DFT results

With mBEEF, we obtain for TaNbSi$_{2}$P$_{2}$ in Pm a near-Fermi-level density of states (DOS, window half-width ≈ 0.4 eV) of 0.416 states/eV per atom.